We ran rev-vdW-DF2 on the band of the antisymmetric C-H stretch of CH3 bonded to C (one mode per cell) at the reacting site before the step Et* → CH2=CH2* + H* (earlier: Et is adsorbed alone) on bare Mo(110) (1.1 nm² cell) (remark: not checked against measurements) and found that its absolute IR intensity A per cell (E-field perpendicular to the surface) is 0.0 km/mol.
We ran rev-vdW-DF2 on the band of the rock of CH2 bonded to two C (mixed with the rock of CH3 bonded to C; one mode per cell) at the reacting site after the step O-H* + Ru(EtCp)(dmpd) → O-Ru(EtCp)* + Hdmpd (dmpd = 2,4-dimethylpentadienyl) on OH-covered monoclinic HfO₂(-111) (2.3 terminal OH nm⁻², 2.3 bridging OH nm⁻²) (1.3 nm² cell) (remark: not checked against measurements; the product may have lower forms) and found that its absolute IR intensity A per cell (E-field perpendicular to the surface) is 1.4 km/mol.
When the band of the rock of CH3 bonded to N (mixed with the antisymmetric N-C stretch of CH3 bonded to N; the 3rd highest in wavenumber of 4 such; 6 modes per cell) at the reacting site after the step C-H* + Hf(NMe2)4 → C-Hf(NMe2)3* + HNMe2 on H-terminated diamond(111) (one H per surface C atom) (0.9 nm² cell) is calculated with DFT (PBEsol) (remark: not checked against measurements; the product may have lower forms), the absolute IR intensity A per cell (E-field perpendicular to the surface) is 0.4 km/mol.
When the band of the O-H stretch of hydrogen-bonded OH bonded to Hf (mixed with the O-H stretch of weakly hydrogen-bonded OH bonded to Si; one mode per cell) at the reacting site after the step O-HfBr3* + H2O → O-HfBr2(OH)* + HBr (earlier: HfBr4 binds at O-H and loses Br as HBr) on hydroxylated (101) face of α-cristobalite SiO₂ with 4.9 OH nm⁻² present as single silanols (1.6 nm² cell) is calculated with r2SCAN+rVV10 (remark: not checked against measurements; the product may have lower forms), the absolute IR intensity A per cell (E-field perpendicular to the surface) is 38 km/mol.
When the band of the W-O stretch of O bonded to Ga and W (mixed with the Ga-O stretch of O bonded to Ga and W; one mode per cell) at the reacting site before the step O-WF5* + H2O → O-WF4(OH)* + HF (earlier: WF6 binds at O-H and loses F as HF) on a-InGaZnO₄ terminated by OH at an areal density of 6.9 nm⁻² (1.2 nm² cell) is calculated with r2SCAN+rVV10 (remark: not checked against measurements; one small patch, and a learned potential made the glass), the absolute IR intensity A per cell (E-field perpendicular to the surface) is 33 km/mol.
We ran r2SCAN+rVV10 on the band of the Si-N stretch of NH2 bonded to Si (mixed with the motion of the slab's own bonds; 6 modes per cell) at the reacting site before the step N-MoF5* + NH3 → N-MoF4(NH2)* + HF (earlier: MoF6 binds at N-H and loses F as HF; one surface proton had also moved) on β-Si3N4(0001) with 6.0 NH2 and 6.0 NH per nm² (1.5 nm² cell) (remark: not checked against measurements; less sure, as it couples to atoms that were held) and found that its absolute IR intensity A per cell (E-field perpendicular to the surface) is 76 km/mol.
We ran r2SCAN+rVV10 on the band of the rock of CH3 bonded to Si (the highest in wavenumber of 3 such; 3 modes per cell) at the reacting site after the step O-H* + SiMe3(NMe2) → O-SiMe3* + HNMe2 on Si₀.₅Ge₀.₅(100) with every dimer's Si capped by OH and its Ge by H, the OH groups on alternate sides of the row (1.2 nm² cell) (remark: not checked against measurements; one random arrangement of the alloy; the product may have lower forms) and found that its absolute IR intensity A per cell (E-field perpendicular to the surface) is 51 km/mol.
When the band of the bend of CH bonded to three Si (2 modes per cell) at the reacting site before the step Cl* + H* → HCl(g) (at neighbouring atoms of two dimers in one row (Si-Cl and C-H)) on otherwise clean Si(001)-2×1 (2.4 nm² cell) is calculated with r2SCAN+rVV10 (remark: not checked against measurements), the absolute IR intensity A per cell (E-field perpendicular to the surface) is 0.3 km/mol.